Computed values

crystal, space group, theory, remark, ΔHf [eV per atom]
La₄AuAg₂Ga, R3̄m, SG4, doubtful: it includes the strain energy of another functional's geometry, -0.43